trigonal IrLaSbO6 (space group P312), -3% equibiaxial strain in (0001) by vdW-DF2 → DOS near EF (about ±0.2 eV) 0.574 states/eV per atom, spin polarisation of the electronic states near the Fermi level -83.36 %, maximum spin magnetic moment on a single atom 0.589 μB
trigonal Zr2N2Te (space group P-3m1) by DFT-r2SCAN → DOS near EF (about ±0.2 eV) 0.109 states/eV per atom, ΔE (vs. P63/mmc phase) 5.64 meV per atom
trigonal LaCu2NaAs2 (space group P-3m1), at the lattice parameters of NaCu2LaP2 by DFT-PBEsol → DOS near EF (about ±0.2 eV) 0.156 states/eV per atom
monoclinic BiPbTe3 (space group P21/m), at the lattice parameters of GeBiTe3 by r²SCAN+rVV10 → DOS near EF (about ±0.2 eV) 0.463 states/eV per atom